YbKCs2Br6 (Fm-3m, no. 225) was studied in r2SCAN+rVV10, where its band centre from the valence band top (filled shells, Yb 4f) equals -1.59 eV, its electrons per atom (filled shells, Br 4p) equals 5.5 and its band centre from the valence band top (filled shells, Br 4p) equals -1.01 eV. Within HSE06, K2LaBiO4 (P2/m) is found to have a computed least direct gap of 3.32 eV, a computed band gap with spin-orbit coupling of 2.48 eV and a computed least direct gap with spin-orbit coupling of 2.92 eV. Within r²SCAN, AuSc3N (Pm-3m, no. 221) is found to have an absorption of a small sphere in water (400 to 700 nm) of 18 μm²/μm³ and an absorption of a small sphere in water (700 to 1350 nm) of 7.8 μm²/μm³. Within r2SCAN+rVV10, BiSnZnSb (R3m, no. 160) (remark: metallic, and in good metals electrons carry most of the heat) is found to have a bulk over shear modulus of 2.39, a longitudinal sound speed of 3.25 km/s, a transverse sound speed of 1.68 km/s, a mean sound speed of 1.88 km/s, a Debye temperature of 176 K and a minimum lattice thermal conductivity of 0.36 W/(m K).